Calculated properties

formula; space group; method; bulk modulus K [GPa]
TlGdSe2; R-3m, #166; r²SCAN; 42
BaAu2Bi2; P21/m, #11; r²SCAN; 59